hybrid DFT (HSE06) run on SnPt3Tl2S6 in No. 164 finished: calculated least direct gap = 1.88 eV, calculated band gap with spin-orbit coupling = 1.73 eV, calculated least direct gap with spin-orbit coupling = 1.82 eV
hybrid DFT (HSE06) run on C22H18 in No. 2 finished: calculated least direct gap = 4.56 eV, calculated band gap with spin-orbit coupling = 4.51 eV
hybrid DFT (HSE06) run on BaTlKF6 in No. 163 finished: calculated least direct gap = 5.77 eV, calculated band gap with spin-orbit coupling = 5.72 eV, calculated least direct gap with spin-orbit coupling = 5.72 eV
hybrid DFT (HSE06) run on CeAgH2Br8 in P-1 finished: calculated least direct gap = 1.16 eV
hybrid DFT (HSE06) run on KNH2 (potassium amide) in No. 11 finished: calculated least direct gap = 3.68 eV, calculated band gap with spin-orbit coupling = 3.68 eV
DFT (r2SCAN) run on MgTl2Li2F6 in No. 166 finished: calculated least direct gap = 4.85 eV, calculated band gap with spin-orbit coupling = 4.62 eV
hybrid DFT (HSE06) run on CdBaAs2O7 in No. 2 finished: calculated least direct gap = 4.70 eV, calculated band gap with spin-orbit coupling = 4.62 eV
hybrid DFT (HSE06) run on karrooite (MgTi2O5) in Cmcm finished: calculated least direct gap = 4.54 eV, calculated band gap with spin-orbit coupling = 4.48 eV; vs expt.: band gap 3.6 eV (298 K), band gap 3.4 eV (pseudobrookite)